Simulation summary

Q: What does harmonic transition-state theory on optB88-vdW//rev-vdW-DF2 give for the reaction CO2* → CO* + O* on Rh(100) (remark: the same calculation in rev-vdW-DF2 missed its lab check on barriers)?
A: The log10 of the forward rate constant in s⁻¹ (200 °C) is 11.1, the log10 of the forward rate constant in s⁻¹ (300 °C) is 11.5, the log10 of the forward rate constant in s⁻¹ (400 °C) is 11.8, the log10 of the backward rate constant in s⁻¹ (300 °C, per site at unit coverages) is 3.8 and the log10 of the reaction probability per collision from the gas (300 °C) is -1.4.